First-principles data

* Mn4V2Si5 (No. 72): r²SCAN bulk modulus K 157 GPa
* Sr3Fe3N5 (P-1): r²SCAN ρ_calc 5.11 g/cm^3, decomposition energy (negative if stable) -64 meV/atom, crystal binding energy relative to isolated atoms 4.59 eV/atom
* Co4GeSi (No. 55): PBEsol G-modulus 90 GPa, E-modulus 239 GPa
* InGe5N7 (No. 216): r²SCAN G-modulus 103 GPa, E-modulus 259 GPa
* Zn4PF5 (No. 1): r²SCAN+rVV10 atomic volume 13.0 Å3/atom
* In2ZnP2Te (No. 44): r²SCAN+rVV10 atomic volume 26.2 Å3/atom
* NiIrCu (P4/nmm): r²SCAN E_f 0.04 eV/atom
* VCrCoCaSe6 (No. 1): r²SCAN E_f -0.96 eV/atom